DFT results

We ran PBEsol on monoclinic Nb3TaS8 (P2/m, #10) and found that its cell volume per atom is 18.9 Å³/atom. We ran MACE-MPA-0+D3(BJ) (machine-learned potential) on monoclinic AlScO3 (C2/m, #12) and found that its incompressibility is 170 GPa. In the lab, AlScO3 (orthorhombic perovskite, Pnma) shows a bulk modulus of 218 GPa (298 K). We ran PBEsol on hexagonal Mg2PBr (P-6m2, #187) (remark: without LO-TO splitting) and found that its highest optical phonon frequency at Γ is 272 cm⁻¹. When monoclinic MnCdSeTe (Cm, #8) ([100] axis strained uniaxially by +1.5%) is calculated with PBEsol, the largest Cd–ligand distance in the first coordination shell is 2.807 Å and the average transverse strain is -0.515 %. When tetragonal GeSi5N8 (I-4, #82) (+1.5% equibiaxial strain in (100)) is calculated with r2SCAN, the cell volume per atom is 10.0 Å³/atom. We ran PBE on Bi (P63/mmc) and found that its theoretical density is 10.95 g cm⁻³, its average nearest-neighbour interatomic distance is 3.486 Å, its lattice parameter along the a axis is 3.486 Å, its lattice parameter c is 6.025 Å and its closest interatomic contact involving bismuth is 3.486 Å. As measured, Bi (A7, R-3m) has a density of 9.8 g/cm³ (293 K). When BiRuO3 (R3c) is calculated with r2SCAN, the electronic DOS in a window of about ±0.2 eV centered on the Fermi energy is 0.616 states/eV per atom. We ran PBEsol on tetragonal ZrMoN2 (P4/mmm, #123) (in the unit cell of HfZrN2) and found that its incompressibility is 226 GPa.